First-principles data

Compound	Space group	Case	Theory	Remark	Result
AlV3O9	C2/c	Tb on V's site, site 8f at 0.12 0.1 0.18, in the growth that favours it most	r2SCAN with HSE06 band edges	-	defect formation energy ΔH_D,q (q = +2, E_F = E_V) 1.55 eV; defect formation energy ΔH_D,q (q = +1, E_F = E_V) 2.78 eV; defect formation energy ΔH_D,q (q = -1, E_F = E_V) 7.49 eV; defect formation energy ΔH_D,q (q = -2, E_F = E_V) 9.88 eV
Bi12SnO20	No. 197	bismuth self-interstitial, in the growth that favours it most	r2SCAN with HSE06 band edges	further charges may be stable	defect formation energy ΔH_D,q (q = +1, E_F = E_V) 1.80 eV
tetragonal YOF	-	sulfur dopant on a fluorine site, in the growth that favours it most	r2SCAN with HSE06 band edges	-	defect formation energy ΔH_D,q (q = +2, E_F = E_V) -0.22 eV
Ba2CaC6O6N6	R-3	Ba on Ca's site, in equilibrium with the phases into which the crystal would decompose	r2SCAN with HSE06 band edges	-	defect formation energy ΔH_D,q (q = +1, E_F = E_V) -0.65 eV; defect formation energy ΔH_D,q (q = 0, E_F = E_V) 0.29 eV
ZrOTe	P4/nmm	N on O's site, in the growth that favours it most	r2SCAN+rVV10 with HSE06 band edges	-	defect formation energy ΔH_D,q (q = 0, E_F = E_V) 0.54 eV; defect formation energy ΔH_D,q (q = -1, E_F = E_V) 0.55 eV
Hg2GeO4	No. 70	aluminum dopant on a germanium site, in equilibrium with the phases into which the crystal would decompose	r2SCAN+rVV10 with HSE06 band edges	-	defect formation energy ΔH_D,q (q = 0, E_F = E_V) 2.16 eV; defect formation energy ΔH_D,q (q = -1, E_F = E_V) 2.88 eV
HgZn2Te3	Cc	interstitial Zn, in the growth that favours it most	r2SCAN+rVV10 with HSE06 band edges	further charges may be stable	defect formation energy ΔH_D,q (q = +1, E_F = E_V) 1.42 eV; defect formation energy ΔH_D,q (q = 0, E_F = E_V) 2.07 eV
WO3	P-421m	F on O's site, site 4e at 0.24 0.74 0.51, in the growth that favours it most	r2SCAN with HSE06 band edges	further charges may be stable; The perfect crystal gains by a distortion that a defect or a carrier set off in another calculation, so it is probably unstable at 0 K, and these numbers are for the undistorted form; Its formation energy is below zero at every Fermi level, so either the crystal takes up this defect in bulk, or a competing phase that would limit it isn't listed	defect formation energy ΔH_D,q (q = 0, E_F = E_V) -0.17 eV
B-Nb2O5	-	carbon dopant on an oxygen site, site 8f at 0.11 0.45 0.97, in the growth that favours it most	r2SCAN with HSE06 band edges	-	defect formation energy ΔH_D,q (q = +4, E_F = E_V) -8.34 eV; defect formation energy ΔH_D,q (q = +2, E_F = E_V) -1.97 eV; defect formation energy ΔH_D,q (q = +1, E_F = E_V) 1.15 eV; defect formation energy ΔH_D,q (q = -1, E_F = E_V) 8.07 eV; defect formation energy ΔH_D,q (q = -2, E_F = E_V) 10.96 eV
β-Mg2SiO4	-	silicon vacancy, in the growth that favours it most	r2SCAN with HSE06 band edges	-	defect formation energy ΔH_D,q (q = +2, E_F = E_V) 4.04 eV; defect formation energy ΔH_D,q (q = +1, E_F = E_V) 4.88 eV; defect formation energy ΔH_D,q (q = 0, E_F = E_V) 6.66 eV; defect formation energy ΔH_D,q (q = -1, E_F = E_V) 9.94 eV
monoclinic AlNbO4	C2/m	interstitial Nb, in the growth that favours it most	r2SCAN with HSE06 band edges	-	defect formation energy ΔH_D,q (q = +5, E_F = E_V) -12.51 eV; defect formation energy ΔH_D,q (q = +4, E_F = E_V) -10.42 eV; defect formation energy ΔH_D,q (q = +3, E_F = E_V) -7.91 eV; defect formation energy ΔH_D,q (q = +2, E_F = E_V) -4.34 eV; defect formation energy ΔH_D,q (q = +1, E_F = E_V) -0.54 eV; defect formation energy ΔH_D,q (q = 0, E_F = E_V) 3.76 eV
CdGaSbSe	No. 160	manganese dopant on a gallium site, in the growth that favours it most	r2SCAN+rVV10 with HSE06 band edges	-	defect formation energy ΔH_D,q (q = 0, E_F = E_V) 1.18 eV; defect formation energy ΔH_D,q (q = -1, E_F = E_V) 1.38 eV
Hg2(AsO4)F	C2/c	Gd on Hg's site, site 8f at 0.05 0.25 0.49, in equilibrium with the phases into which the crystal would decompose	r2SCAN with HSE06 band edges	further charges may be stable	defect formation energy ΔH_D,q (q = +1, E_F = E_V) -0.60 eV; defect formation energy ΔH_D,q (q = 0, E_F = E_V) 1.58 eV
hexagonal perovskite Ba5Ta4O15	-	vanadium dopant on a tantalum site, site 2c at 0 0 0.31, in the growth that favours it most	r2SCAN with HSE06 band edges	-	defect formation energy ΔH_D,q (q = 0, E_F = E_V) 0.53 eV
CuAuGa2O4	No. 187	barium dopant on a gold site, in the growth that favours it most	r2SCAN with HSE06 band edges	further charges may be stable	defect formation energy ΔH_D,q (q = +1, E_F = E_V) 1.68 eV; defect formation energy ΔH_D,q (q = 0, E_F = E_V) 3.12 eV
β-Sb2O3	-	copper at an interstitial site, in the growth that favours it most	r2SCAN with HSE06 band edges	-	defect formation energy ΔH_D,q (q = +1, E_F = E_V) -0.22 eV
monoclinic ZrO2	P21/c	interstitial Ru, in the growth that favours it most	r2SCAN with HSE06 band edges	further charges may be stable	defect formation energy ΔH_D,q (q = +1, E_F = E_V) 1.04 eV
CaTi2O5	No. 55	nickel dopant on a titanium site, site 4h at 0.12 0.64 0.5, in the growth that favours it most	r2SCAN with HSE06 band edges	further charges may be stable	defect formation energy ΔH_D,q (q = +4, E_F = E_V) -0.88 eV; defect formation energy ΔH_D,q (q = +3, E_F = E_V) -0.66 eV; defect formation energy ΔH_D,q (q = +2, E_F = E_V) 0.14 eV; defect formation energy ΔH_D,q (q = +1, E_F = E_V) 0.97 eV
ZnSeO3	No. 62	carbon dopant on an oxygen site, site 8d at 0.19 0.08 0.37, in the growth that favours it most	r2SCAN with HSE06 band edges	further charges may be stable	defect formation energy ΔH_D,q (q = +4, E_F = E_V) -0.31 eV; defect formation energy ΔH_D,q (q = +3, E_F = E_V) 1.37 eV
CuC3NH4I	P-1	P on N's site, in equilibrium with the phases into which the crystal would decompose	r2SCAN+rVV10 with HSE06 band edges	-	defect formation energy ΔH_D,q (q = 0, E_F = E_V) 0.05 eV
CaGeO3	I41/a	interstitial Ca, in the growth that favours it most	r2SCAN with HSE06 band edges	-	defect formation energy ΔH_D,q (q = +2, E_F = E_V) -1.31 eV
ordered Hg0.75Zn0.25S	No. 215	mercury self-interstitial, in the growth that favours it most	r2SCAN+rVV10 with HSE06 band edges	further charges may be stable	defect formation energy ΔH_D,q (q = +2, E_F = E_V) -0.49 eV; defect formation energy ΔH_D,q (q = +1, E_F = E_V) 0.54 eV; defect formation energy ΔH_D,q (q = 0, E_F = E_V) 1.58 eV
Rb2(OH)Br	No. 11	fluorine dopant on an oxygen site, in the growth that favours it most	r2SCAN+rVV10 with HSE06 band edges	-	defect formation energy ΔH_D,q (q = +1, E_F = E_V) -0.83 eV
ZnInAlO4	Cmcm	Si on Al's site, in the growth that favours it most	r2SCAN with HSE06 band edges	-	defect formation energy ΔH_D,q (q = 0, E_F = E_V) 0.31 eV